Simulation summary

crystal & space group & method & result \\
\hline
Pb3Zr2TiO9 & P3m1 & DFT (r2SCAN) & electron mass (in the ab plane) 2.0 m_e; electron mass (along c) 2.3 m_e \\
orthorhombic Br1 Ca1 Cl2 Tl1 & Cmcm & r2SCAN+rVV10 & electron mass (along b) 0.41 m_e; electron mass (along a) 0.55 m_e; electron mass (along c) 0.73 m_e \\
Pb2MnCl6 & P42/mnm & r2SCAN+U+rVV10 & electron mass (in the ab plane) 2.6 m_e; electron mass (along c) 0.94 m_e \\
monoclinic Mo1 O2 Rb2 S2 & C2/c & r2SCAN+rVV10 & electron mass (along c) 0.83 m_e; electron mass (along b) 1.3 m_e \\
triclinic C$_{16}$H$_{12}$N$_8$S$_2$ & P-1 & r2SCAN+rVV10 & electron mass (at 11° from the normal to the bc plane) 5.9 m_e; electron mass (at 11° from b) 14 m_e; electron mass (at 6° from the normal to the ab plane) 49 m_e \\
rhombohedral Br12 Fe1 La7 & R-3 & r2SCAN+rVV10 & electron mass (in the ab plane) 3.2 m_e; electron mass (along c) 10 m_e \\
NaLiReCl6 & P-31c & DFT (r2SCAN) & electron mass (in the ab plane) 8.7 m_e; electron mass (along c) 27 m_e \\
rhombohedral Br6 In2 Li1 Pu1 & R-3 & r2SCAN+rVV10 & electron mass (in the ab plane) 16 m_e; electron mass (along c) 22 m_e \\
Na5Ca2Al(PO4)4 & Cc & DFT (r2SCAN) & electron mass (at 9° from c) 0.51 m_e; electron mass (along b) 0.52 m_e; electron mass (at 9° from the normal to the bc plane) 0.55 m_e \\
orthorhombic K2 Sn1 Te3 & Cmce & r2SCAN+rVV10 & electron mass (along c) 0.50 m_e; electron mass (along b) 0.56 m_e; electron mass (along a) 0.84 m_e \\
monoclinic C$_6$H$_{12}$O$_4$S & P2$_1$ & r2SCAN+rVV10 & electron mass (at 15° from c) 1.1 m_e; electron mass (along b) 1.5 m_e; electron mass (at 15° from the normal to the bc plane) 3.1 m_e \\
Cs2SrCd2O4 & C2/m & DFT (r2SCAN) & electron mass (at 22° from the normal to the ab plane) 0.26 m_e; electron mass (at 3° from [10−1]) 0.56 m_e; electron mass (along b) 0.59 m_e \\
orthorhombic O7 Re1 Tb3 & Amm2 & DFT (r2SCAN) & electron mass (along c) 13 m_e; electron mass (along b) 26 m_e; electron mass (along a) 44 m_e \\
monoclinic Ga2 Te5 & C2/m & r2SCAN+rVV10 & electron mass (at 14° from a) 0.24 m_e; electron mass (along b) 0.36 m_e; electron mass (at 14° from the normal to the ab plane) 5.2 m_e \\
triclinic O13 V7 & P1 & r2SCAN+U & electron mass (at 6° from b) 2.8 m_e; electron mass (at 7° from the normal to the bc plane) 12 m_e \\
orthorhombic Cd1 Ge1 Se4 Sr1 & Ama2 & r2SCAN+rVV10 & electron mass (along a) 0.42 m_e; electron mass (along c) 0.45 m_e; electron mass (along b) 0.56 m_e \\
monoclinic (NH4)2SrFe(CN)6·2H2O & C2/c & r2SCAN+rVV10 & electron mass (along c) 2.2 m_e; electron mass (normal to the bc plane) 5.2 m_e; electron mass (along b) 5.5 m_e \\
monoclinic C$_4$H$_9$ClN$_2$ & C2/c & r2SCAN+rVV10 & electron mass (at 6° from the normal to the bc plane) 3.5 m_e; electron mass (at 6° from c) 8.0 m_e; electron mass (along b) 14 m_e \\
trigonal Lu1 O6 Sb1 Sn1 & P312 & DFT (r2SCAN) & electron mass (in the ab plane) 0.34 m_e; electron mass (along c) 0.40 m_e \\
orthorhombic At3 La1 & Cmcm & r2SCAN+rVV10 & electron mass (along a) 1.1 m_e; electron mass (along c) 1.3 m_e; electron mass (along b) 2.0 m_e \\
monoclinic Al2 O7 Si2 & C2/c & DFT (r2SCAN) & electron mass (at 9° from a) 0.44 m_e; electron mass (along b) 0.45 m_e; electron mass (at 9° from the normal to the ab plane) 0.45 m_e \\
Cu3SbS3 & P212121 & DFT (r2SCAN) & electron mass (along c) 0.53 m_e; electron mass (along a) 0.81 m_e; electron mass (along b) 1.9 m_e \\
orthorhombic F1 O3 P1 Rb2 & Pnma & DFT (r2SCAN) & electron mass (along a) 0.45 m_e; electron mass (along b) 0.51 m_e; electron mass (along c) 0.52 m_e \\
hexagonal Al1 Fe1 S7 Y3 & P6$_3$ & DFT (r2SCAN) & electron mass (along c) 1.9 m_e \\
triclinic Cl8 Cu2 Te1 Tl1 & P-1 & r2SCAN+rVV10 & electron mass (at 6° from [11−1]) 0.90 m_e; electron mass (at 22° from [1−1−1]) 8.7 m_e; electron mass (at 11° from [101]) 13 m_e \\
monoclinic Cl6 Mg2 Ni1 & C2/m & r2SCAN+U+rVV10 & electron mass (along b) 2.4 m_e \\
monoclinic Cd1 In2 S2 Se2 & C2 & r2SCAN+rVV10 & electron mass (at 8° from a) 0.16 m_e; electron mass (at 8° from the normal to the ab plane) 0.19 m_e; electron mass (along b) 0.21 m_e \\
triclinic Bi1 S2 Sc1 & P1 & r2SCAN+rVV10 & electron mass (at 13° from a) 0.30 m_e; electron mass (at 14° from the normal to the ac plane) 0.55 m_e; electron mass (at 7° from the normal to the ab plane) 1.7 m_e \\
monoclinic Cd3 Na1 Rb1 S4 & Cm & r2SCAN+rVV10 & electron mass (at 22° from the normal to the ab plane) 0.22 m_e; electron mass (along b) 0.24 m_e; electron mass (at 3° from [10−1]) 0.29 m_e \\
rhombohedral F6 Li2 Mg1 Ni1 & R3 & r2SCAN+U & electron mass (in the ab plane) 40 m_e; electron mass (along c) 20 m_e \\
trigonal F6 Na1 Tl1 Zr1 & P-31c & DFT (r2SCAN) & electron mass (in the ab plane) 2.1 m_e; electron mass (along c) 1.6 m_e \\
orthorhombic Al2 Ca1 S4 & Fddd & DFT (r2SCAN) & electron mass (along a) 0.49 m_e; electron mass (along b) 0.74 m_e; electron mass (along c) 1.5 m_e \\